DFT results

crystal & symmetry & functional & result \\
\hline
tetragonal Ga₃BP₄ & P4̄m2, no. 115 & HSE06 & calculated direct gap E_g,dir 1.411 eV \\
HgGaBr4 & P-1 & rVV10 & lowest zone-centre optic mode frequency (negative when imaginary) 21.60 cm⁻¹ \\